Relaxed structures from a DFT study of Y on Ga's site at the threading mixed (a+c) dislocation in GaN (P63mc)

They can include metastable forms and reference structures, such as a clean host or a free molecule. Learned potentials proposed many of the starting structures, and made any amorphous part.

The defect in the dipole's cell (Ga335N336Y, charge -1, net moment 1 μB), relaxed in r2SCAN:
672
Lattice="19.2073 -19.3712 2.4399 18.9034 19.3712 -3.2153 0 0 10.3674" pbc="T T T"
N 21.72 9.217 -1.772
N 16.994 11.971 -1.846
N 23.349 11.998 -1.792
N 15.588 14.813 -1.774
N 20.192 11.979 -1.748
N 18.775 14.76 -1.643
N 21.944 14.762 -1.63
Ga 28.037 7.468 -1.521
Ga 13.707 10.114 -1.515
Ga 15.306 7.268 -1.367
Ga 26.452 10.174 -1.377
N 20.643 17.536 -1.425
N 17.478 17.564 -1.433
Ga 16.912 10.1 -1.256
Ga 15.384 12.922 -1.285
Ga 24.91 7.436 -1.207
Ga 23.304 10.164 -1.179
Ga 24.945 12.922 -1.185
Ga 26.611 4.734 -1.144
Ga 18.552 7.341 -1.13
Ga 21.757 7.392 -1.083
Ga 20.124 10.13 -1.139
Ga 18.598 12.891 -1.112
Ga 21.787 12.908 -1.083
Ga 17.203 15.686 -0.978
Ga 20.334 4.612 -0.908
Ga 23.499 4.663 -0.942
Ga 20.384 15.671 -0.928
Ga 28.597 2.114 -0.808
Ga 25.431 1.955 -0.701
Ga 19.093 18.447 -0.707
Ga 35.341 0.963 -0.633
Ga 32.198 1.257 -0.623
Ga 19.137 1.821 -0.617
Ga 22.291 1.873 -0.634
Ga 27.294 -0.725 -0.38
N 32.601 4.819 -0.407
Ga 24.192 -0.876 -0.332
N 7.071 4.641 -0.278
Ga 12.85 0.542 -0.127
Ga 34.174 3.778 -0.129
N 10.34 4.574 -0.113
N 8.857 7.393 -0.054
Ga 26.188 -3.629 0.011
Ga 9.88 0.842 0.028
Ga 6.731 0.914 0.039
Y 29.706 -3.323 0.133
Ga 3.568 0.92 0.052
N 10.526 10.194 0.12
N 29.529 4.836 0.236
N 12.117 7.317 0.232
N 31.672 -4.535 0.282
Ga 16.791 -3.797 0.317
Ga 5.44 3.696 0.265
Ga 8.648 3.665 0.332
Ga 28.016 -6.346 0.363
N 13.701 4.408 0.399
N 27.972 7.49 0.42
Ga 7.207 6.469 0.459
N 13.736 10.151 0.454
Ga 11.918 3.579 0.553
Ga 31.188 4.172 0.618
Ga 10.425 6.41 0.647
N 15.337 7.266 0.604
N 26.405 10.194 0.567
N 12.209 -4.765 0.726
N 24.89 7.426 0.738
N 16.928 10.112 0.708
N 15.39 12.951 0.68
Ga 15.402 -6.582 0.832
Ga 31.361 -6.381 0.833
N 26.588 4.7 0.8
N 18.571 7.325 0.833
N 20.122 10.134 0.817
N 23.281 10.172 0.771
N 18.585 12.913 0.847
N 24.899 12.952 0.763
N 10.649 -7.428 0.879
N 17.14 4.494 0.941
Ga 29.598 6.636 0.866
N 21.761 7.378 0.871
Ga 12.084 9.194 0.888
N 21.758 12.931 0.87
N 33.521 -1.684 1.01
N 23.521 4.629 1.009
Ga 13.671 6.281 1.025
N 17.148 15.72 0.981
N 20.336 15.705 1.028
N 20.366 4.58 1.052
Ga 28.017 9.291 1.052
Ga 13.712 12.031 1.114
N 7.556 -7.379 1.232
Ga 13.85 -4.044 1.185
N 30.404 -1.179 1.18
N 28.713 2.014 1.158
Ga 15.288 9.155 1.208
N 19.042 18.491 1.247
Ga 12.283 -6.575 1.331
N 9.23 -4.661 1.264
Ga 33.21 -3.593 1.282
N 35.351 1.012 1.325
N 32.174 1.264 1.331
N 19.17 1.775 1.342
N 22.335 1.836 1.324
N 25.51 1.883 1.259
Ga 26.498 6.544 1.303
Ga 24.88 9.257 1.337
N 16.015 1.624 1.363
Ga 28.179 3.843 1.381
Ga 16.957 6.388 1.416
Ga 18.518 9.192 1.416
Ga 16.947 11.972 1.372
Ga 23.346 11.996 1.443
Ga 15.456 14.787 1.429
Ga 10.696 -9.229 1.491
N 6.169 -4.603 1.495
Ga 23.369 6.485 1.517
Ga 21.721 9.227 1.459
Ga 20.167 11.975 1.479
N 11.199 -1.983 1.561
N 24.239 -0.919 1.623
N 27.401 -0.862 1.593
Ga 15.616 3.499 1.606
Ga 20.191 6.448 1.554
Ga 18.716 14.741 1.578
Ga 21.912 14.748 1.6
N 8.057 -1.847 1.682
N 14.757 -1.375 1.704
N 17.901 -1.063 1.726
N 21.077 -0.965 1.662
Ga 35.147 -0.88 1.745
Ga 25.131 3.738 1.673
Ga 9.169 -6.497 1.776
Ga 10.835 -3.82 1.848
N 4.901 -1.829 1.761
Ga 32.047 -0.665 1.849
N 12.832 0.569 1.803
Ga 18.814 3.648 1.752
Ga 21.997 3.699 1.768
N 34.123 3.827 1.804
Ga 17.425 17.528 1.789
Ga 20.603 17.512 1.802
N 23.03 -3.709 1.944
N 19.872 -3.751 2.02
N 26.254 -3.677 1.983
N 3.592 0.944 2.008
N 6.753 0.941 1.994
N 9.892 0.881 1.979
Ga 23.977 0.954 2.037
Ga 27.191 1.032 1.969
N 23.063 -14.726 2.124
Ga 7.772 -3.704 2.133
Ga 17.671 0.824 2.112
Ga 20.808 0.91 2.079
Ga 30.482 1.885 2.116
Ga 33.834 1.961 2.113
N 19.897 -14.723 2.189
N 21.622 -6.488 2.189
N 24.816 -6.46 2.173
N 5.462 3.72 2.222
N 21.627 -11.981 2.271
N 24.822 -11.972 2.257
N 23.267 -9.226 2.265
N 26.482 -9.21 2.331
N 28.053 -6.44 2.333
N 16.771 -3.884 2.254
Ga 4.642 -3.688 2.257
Ga 14.654 0.574 2.254
N 8.674 3.699 2.294
N 16.784 -14.658 2.378
N 18.474 -11.97 2.427
N 20.093 -9.248 2.358
N 18.476 -6.538 2.371
N 29.607 -3.71 2.37
Ga 19.553 -1.885 2.44
Ga 22.715 -1.837 2.38
Ga 25.884 -1.793 2.352
Ga 29.052 -1.745 2.403
Ga 12.873 -1.392 2.404
Ga 9.704 -1 2.383
N 31.042 3.789 2.447
N 7.228 6.489 2.419
Ga 19.609 -18.454 2.525
Ga 16.39 -2.037 2.535
Ga 3.352 -0.922 2.492
Ga 6.522 -0.927 2.451
N 11.944 3.593 2.508
N 16.942 -9.253 2.614
N 10.459 6.43 2.614
Ga 21.473 -15.686 2.724
N 15.346 -11.922 2.739
Ga 21.492 -4.621 2.689
Ga 24.675 -4.58 2.664
Ga 11.559 1.702 2.71
Ga 2.042 1.845 2.734
Ga 8.382 1.82 2.724
Ga 5.21 1.852 2.712
Ga 18.337 -15.681 2.833
Ga 23.239 -7.368 2.846
N 15.344 -6.56 2.77
N 31.363 -6.347 2.783
Ga 27.946 -4.553 2.827
Ga 32.682 4.668 2.849
N 29.545 6.555 2.803
Ga 20.062 -12.921 2.939
Ga 23.22 -12.909 2.855
Ga 21.698 -10.153 2.939
Ga 24.872 -10.129 2.918
Ga 26.438 -7.338 2.909
Ga 18.389 -4.683 2.858
Ga 7.094 4.616 2.945
N 12.117 9.195 2.862
Ga 28.084 -10.117 3.05
N 13.791 -9.234 3.005
Ga 20.091 -7.41 2.95
N 13.73 -3.782 3.006
N 13.735 6.298 3.002
N 27.973 9.255 2.992
Ga 18.555 -10.163 3.115
Ga 10.352 4.532 3.101
N 13.735 12.052 3.085
Ga 16.941 -12.887 3.169
N 12.208 -11.883 3.187
Ga 16.973 -7.437 3.233
Ga 29.682 -7.29 3.174
N 33.119 -3.556 3.234
N 26.448 6.499 3.246
Ga 8.849 7.382 3.163
N 15.321 9.16 3.178
N 12.218 -6.523 3.271
Ga 15.32 -4.721 3.329
N 28.091 3.754 3.323
N 24.856 9.24 3.283
Ga 10.492 10.198 3.337
N 16.971 11.988 3.339
Ga 15.421 -10.133 3.441
N 10.639 -9.198 3.433
Ga 31.303 -4.426 3.379
N 16.985 6.371 3.381
Ga 12.08 7.295 3.442
N 18.535 9.19 3.377
N 21.717 9.218 3.411
N 20.182 11.984 3.436
N 23.346 11.999 3.392
N 15.487 14.836 3.4
N 15.547 3.512 3.542
Ga 29.668 4.778 3.503
N 20.184 6.426 3.51
N 23.338 6.456 3.466
N 18.743 14.766 3.538
Ga 13.845 -12.772 3.58
N 25.062 3.696 3.617
Ga 13.759 4.417 3.643
N 21.932 14.764 3.553
Ga 13.844 -7.438 3.667
N 9.108 -6.458 3.719
N 35.098 -0.825 3.7
N 18.773 3.616 3.709
N 21.945 3.658 3.721
Ga 28.036 7.465 3.666
Ga 13.688 10.148 3.651
N 17.449 17.571 3.748
N 10.738 -3.738 3.783
N 32.052 -0.58 3.789
Ga 15.3 7.279 3.813
Ga 26.452 10.172 3.807
N 20.631 17.537 3.758
Ga 12.269 -10.094 3.859
N 27.066 1.004 3.917
Ga 16.902 10.11 3.925
Ga 15.353 12.941 3.896
Ga 12.355 -4.722 3.972
N 20.747 0.86 4.031
N 23.895 0.903 3.991
N 30.295 1.397 3.952
Ga 26.608 4.728 4.043
Ga 24.91 7.433 3.976
Ga 20.12 10.132 4.043
Ga 23.303 10.163 4.005
Ga 24.943 12.921 3.999
Ga 10.713 -7.408 4.124
N 7.704 -3.657 4.078
N 17.619 0.784 4.061
N 33.836 2.077 4.061
Ga 18.55 7.345 4.053
Ga 21.756 7.392 4.1
Ga 18.586 12.896 4.07
Ga 21.783 12.909 4.101
N 4.586 -3.649 4.208
Ga 33.441 -1.754 4.202
N 14.617 0.546 4.187
Ga 17.088 4.548 4.154
Ga 23.501 4.657 4.24
Ga 17.162 15.694 4.19
N 22.647 -1.891 4.332
N 25.798 -1.846 4.302
N 28.927 -1.717 4.307
N 12.821 -1.325 4.339
N 9.643 -0.952 4.342
Ga 20.334 4.612 4.275
Ga 20.37 15.672 4.253
N 19.495 -1.942 4.394
N 3.297 -0.881 4.446
N 6.462 -0.882 4.407
Ga 28.57 2.093 4.387
N 19.628 -18.423 4.482
Ga 7.579 -7.377 4.473
Ga 9.258 -4.686 4.508
N 16.385 -2.117 4.485
Ga 22.292 1.869 4.549
Ga 25.438 1.93 4.473
Ga 19.08 18.448 4.475
N 21.431 -4.667 4.639
N 24.62 -4.622 4.621
Ga 35.335 0.959 4.552
Ga 32.222 1.224 4.578
Ga 15.985 1.715 4.583
Ga 19.137 1.821 4.566
N 21.487 -15.662 4.678
Ga 6.158 -4.618 4.731
Ga 30.291 -0.492 4.656
N 11.495 1.779 4.668
N 1.993 1.887 4.687
N 5.164 1.892 4.667
N 8.34 1.866 4.68
N 18.334 -15.651 4.783
N 23.227 -12.893 4.81
N 23.214 -7.389 4.801
N 18.308 -4.745 4.802
N 27.87 -4.568 4.782
Ga 11.147 -2.068 4.794
Ga 27.299 -0.773 4.801
N 32.553 4.768 4.779
N 20.049 -12.907 4.889
N 21.679 -10.154 4.89
N 24.876 -10.125 4.876
N 20.041 -7.434 4.898
N 26.44 -7.35 4.875
Ga 8.026 -1.88 4.909
Ga 14.73 -1.286 4.941
Ga 17.877 -0.997 4.948
Ga 21.046 -0.926 4.888
Ga 24.198 -0.885 4.851
N 7.07 4.643 4.906
N 28.108 -10.112 5.017
Ga 4.868 -1.851 4.99
N 16.9 -12.877 5.112
N 18.513 -10.17 5.06
Ga 12.849 0.543 5.057
Ga 34.16 3.769 5.057
N 10.339 4.576 5.071
N 8.858 7.401 5.131
Ga 18.087 -17.517 5.241
N 16.899 -7.475 5.176
N 29.717 -7.288 5.151
Ga 22.997 -3.678 5.168
Ga 26.185 -3.628 5.203
Ga 9.879 0.843 5.212
Ga 3.566 0.92 5.236
Ga 6.729 0.914 5.223
N 15.201 -4.814 5.266
Ga 19.855 -3.712 5.253
N 10.532 10.215 5.311
Ga 19.945 -14.761 5.424
Ga 23.1 -14.752 5.354
N 15.356 -10.167 5.382
Ga 21.621 -6.463 5.422
Ga 24.798 -6.429 5.403
N 31.312 -4.396 5.36
Ga 29.444 -3.573 5.438
Ga 5.439 3.697 5.448
N 29.549 4.814 5.432
N 12.115 7.319 5.416
N 13.756 -12.86 5.519
Ga 21.656 -11.993 5.504
Ga 24.835 -11.977 5.483
Ga 23.274 -9.215 5.494
Ga 16.791 -3.799 5.501
Ga 8.646 3.666 5.515
Ga 16.844 -14.727 5.616
Ga 20.117 -9.242 5.595
Ga 26.472 -9.192 5.554
N 13.768 -7.478 5.607
Ga 18.495 -6.512 5.613
Ga 28.015 -6.384 5.568
N 13.698 4.409 5.581
Ga 7.208 6.473 5.643
N 27.979 7.483 5.603
N 13.748 10.131 5.624
Ga 18.52 -11.995 5.666
Ga 11.917 3.579 5.736
N 12.207 -10.133 5.798
Ga 10.424 6.412 5.83
N 15.338 7.26 5.785
N 26.408 10.192 5.751
Ga 16.984 -9.27 5.857
Ga 31.294 -6.287 5.94
N 12.209 -4.766 5.909
Ga 31.176 4.063 5.876
N 24.889 7.43 5.921
N 16.931 10.109 5.891
N 15.408 12.954 5.871
N 24.901 12.951 5.947
Ga 15.398 -11.98 5.985
Ga 15.4 -6.585 6.016
N 26.583 4.71 5.983
N 18.57 7.324 6.015
N 20.123 10.134 6
N 23.282 10.173 5.954
N 18.595 12.914 6.03
N 10.649 -7.43 6.062
N 17.138 4.493 6.124
Ga 29.606 6.62 6.052
N 21.758 7.38 6.053
Ga 12.084 9.194 6.072
N 21.763 12.931 6.054
Ga 13.847 -9.266 6.249
N 33.457 -1.663 6.173
N 20.362 4.582 6.234
N 23.51 4.638 6.189
Ga 13.67 6.279 6.209
Ga 28.02 9.286 6.236
N 17.204 15.732 6.152
N 20.355 15.708 6.208
N 28.629 2.036 6.326
Ga 13.764 11.965 6.304
Ga 12.275 -11.926 6.431
N 7.555 -7.38 6.416
N 9.229 -4.662 6.448
Ga 13.85 -4.045 6.369
Ga 33.093 -3.553 6.422
N 25.462 1.911 6.429
Ga 15.299 9.139 6.392
N 19.055 18.495 6.428
Ga 12.282 -6.576 6.515
N 35.349 1.024 6.513
N 32.237 1.356 6.501
N 16.012 1.624 6.546
N 19.163 1.776 6.525
N 22.318 1.842 6.505
Ga 26.498 6.55 6.486
Ga 24.881 9.259 6.521
N 30.274 -0.466 6.566
Ga 28.178 3.858 6.573
Ga 16.958 6.384 6.6
Ga 18.522 9.189 6.6
Ga 21.721 9.228 6.642
Ga 16.966 11.963 6.557
Ga 23.349 11.996 6.626
Ga 15.573 14.789 6.629
Ga 10.697 -9.232 6.676
N 6.165 -4.603 6.679
N 11.197 -1.984 6.744
N 27.265 -0.765 6.72
Ga 20.191 6.448 6.737
Ga 23.366 6.49 6.7
Ga 20.174 11.973 6.663
N 21.063 -0.963 6.844
N 24.204 -0.907 6.804
Ga 15.615 3.498 6.791
Ga 18.75 14.741 6.763
Ga 21.924 14.748 6.784
N 4.896 -1.829 6.944
N 8.055 -1.848 6.865
N 14.754 -1.377 6.887
N 17.895 -1.064 6.909
Ga 35.124 -0.869 6.924
Ga 18.812 3.648 6.935
Ga 25.118 3.758 6.853
Ga 9.169 -6.499 6.96
Ga 10.834 -3.821 7.031
Ga 32.088 -0.59 7.047
N 12.831 0.568 6.987
Ga 21.99 3.703 6.951
N 34.141 3.866 6.99
Ga 17.447 17.535 6.976
Ga 20.613 17.514 6.986
N 23.003 -3.707 7.124
N 18.04 -17.463 7.195
N 19.862 -3.752 7.203
N 26.169 -3.646 7.155
N 3.59 0.943 7.191
N 6.752 0.94 7.177
N 9.89 0.881 7.163
Ga 23.951 0.964 7.219
Ga 27.11 1.087 7.157
Ga 30.347 1.481 7.18
N 23.062 -14.725 7.309
Ga 7.77 -3.705 7.316
N 29.317 -3.429 7.314
Ga 17.667 0.824 7.295
Ga 20.797 0.911 7.262
Ga 33.847 2.01 7.313
N 19.892 -14.724 7.373
N 24.823 -11.967 7.441
N 23.267 -9.225 7.448
N 21.62 -6.49 7.374
N 24.815 -6.454 7.361
N 16.766 -3.886 7.438
Ga 4.636 -3.688 7.44
Ga 28.93 -1.556 7.404
Ga 14.652 0.573 7.438
N 5.462 3.72 7.406
N 21.625 -11.982 7.454
N 20.09 -9.251 7.542
N 26.488 -9.193 7.515
N 28.068 -6.388 7.528
Ga 25.843 -1.767 7.544
N 8.674 3.698 7.478
N 16.77 -14.666 7.558
N 18.468 -11.974 7.611
N 18.472 -6.542 7.555
Ga 19.544 -1.886 7.624
Ga 22.694 -1.836 7.562
Ga 12.871 -1.393 7.587
Ga 9.702 -1.001 7.567
Ga 6.519 -0.928 7.635
N 7.229 6.49 7.603
Ga 19.605 -18.456 7.709
Ga 16.385 -2.038 7.718
Ga 3.347 -0.923 7.675
N 11.943 3.592 7.691
N 31.065 3.8 7.698
N 16.936 -9.261 7.799
N 10.459 6.429 7.797
Ga 21.471 -15.686 7.908
N 15.33 -11.941 7.925
N 31.419 -6.355 7.938
Ga 21.478 -4.623 7.873
Ga 24.637 -4.574 7.852
Ga 11.558 1.701 7.894
Ga 2.041 1.845 7.917
Ga 8.381 1.819 7.907
Ga 5.209 1.852 7.896
Ga 18.33 -15.683 8.017
Ga 23.221 -12.907 8.038
Ga 23.24 -7.369 8.03
N 15.342 -6.563 7.954
Ga 18.383 -4.686 8.042
Ga 27.863 -4.46 7.968
Ga 32.679 4.703 8.025
N 29.544 6.569 7.987
N 12.122 9.192 8.045
Ga 20.06 -12.922 8.123
Ga 21.697 -10.154 8.123
Ga 24.877 -10.122 8.102
Ga 20.089 -7.412 8.134
Ga 26.45 -7.316 8.098
Ga 7.094 4.616 8.128
Ga 28.088 -10.105 8.234
N 13.789 -9.238 8.188
N 13.729 -3.784 8.19
N 13.737 6.294 8.186
N 27.972 9.26 8.176
Ga 18.552 -10.167 8.298
Ga 10.352 4.531 8.285
Ga 8.851 7.383 8.346
N 13.784 11.99 8.272
Ga 16.935 -12.893 8.353
N 12.204 -11.889 8.369
Ga 16.97 -7.442 8.417
Ga 29.693 -7.259 8.362
N 33.263 -3.524 8.398
N 26.447 6.506 8.43
N 15.335 9.14 8.363
N 12.218 -6.525 8.455
Ga 15.318 -4.724 8.513
N 28.092 3.771 8.509
N 24.856 9.242 8.467
Ga 10.495 10.202 8.515
Ga 15.414 -10.145 8.623
N 10.64 -9.201 8.616
N 16.99 6.364 8.566
N 23.337 6.461 8.65
Ga 12.08 7.292 8.626
N 18.542 9.184 8.56
N 15.548 3.51 8.727
Ga 29.684 4.775 8.658
N 20.186 6.424 8.694
Ga 13.825 -12.808 8.759
Ga 31.8 -4.67 8.767
N 25.056 3.713 8.799
Ga 13.76 4.415 8.828
Ga 13.843 -7.442 8.851
N 9.11 -6.46 8.902
N 35.123 -0.816 8.878
N 18.774 3.615 8.893
N 21.945 3.661 8.905
Ga 12.269 -10.101 9.044
N 10.739 -3.739 8.966
N 32.089 -0.569 8.971
N 27.051 1.067 9.118
N 30.317 1.427 9.13
Ga 12.355 -4.724 9.156
N 17.619 0.784 9.245
N 20.746 0.863 9.216
N 23.894 0.916 9.177
Ga 10.714 -7.41 9.307
N 7.707 -3.657 9.261
N 28.841 -1.48 9.277
N 33.839 2.088 9.269
Ga 17.091 4.544 9.34
N 4.593 -3.649 9.39
Ga 33.481 -1.719 9.427
N 14.617 0.546 9.371
N 22.643 -1.886 9.517
N 25.793 -1.817 9.502
N 12.821 -1.325 9.523
N 9.645 -0.952 9.526
N 19.494 -1.94 9.579
N 3.304 -0.88 9.629
N 6.465 -0.882 9.59
N 19.627 -18.423 9.665
Ga 7.581 -7.379 9.657
Ga 9.26 -4.687 9.692
N 16.385 -2.116 9.668
N 21.428 -4.664 9.825
N 24.606 -4.612 9.811
Ga 30.275 -0.449 9.79
Ga 15.985 1.715 9.768
N 21.489 -15.662 9.861
Ga 6.162 -4.619 9.915
N 27.831 -4.545 9.928
N 11.496 1.779 9.852
N 1.996 1.888 9.871
N 5.166 1.891 9.85
N 8.341 1.865 9.864
N 18.338 -15.646 9.966
N 23.229 -12.892 9.993
N 23.217 -7.387 9.985
N 18.308 -4.743 9.986
Ga 11.148 -2.069 9.978
N 20.053 -12.904 10.072
N 21.682 -10.152 10.074
N 24.879 -10.123 10.059
N 20.044 -7.432 10.081
N 26.446 -7.348 10.059
Ga 8.028 -1.88 10.092
Ga 14.731 -1.285 10.126
Ga 17.877 -0.996 10.132
Ga 21.045 -0.923 10.073
N 18.518 -10.164 10.243
N 28.112 -10.108 10.2
Ga 4.872 -1.851 10.173
N 16.91 -12.863 10.294
N 29.741 -7.265 10.335
Ga 18.089 -17.513 10.424
N 16.902 -7.47 10.359
Ga 19.854 -3.709 10.437
Ga 22.992 -3.672 10.355
Ga 23.101 -14.752 10.537
N 15.201 -4.812 10.451
Ga 19.95 -14.759 10.607
N 15.362 -10.154 10.564
Ga 21.624 -6.46 10.604
Ga 24.802 -6.424 10.582
N 13.768 -12.827 10.697
Ga 21.659 -11.991 10.687
Ga 24.837 -11.976 10.666
Ga 23.277 -9.213 10.678
Ga 26.475 -9.189 10.737
Ga 16.858 -14.709 10.801
Ga 18.527 -11.988 10.85
Ga 20.121 -9.239 10.779
N 13.769 -7.475 10.79
Ga 18.498 -6.509 10.795
N 12.208 -10.125 10.983
Ga 16.989 -9.264 11.04
Ga 15.406 -11.965 11.163
Ga 13.85 -9.262 11.432
Ga 12.277 -11.92 11.611
N 18.045 -17.459 12.378
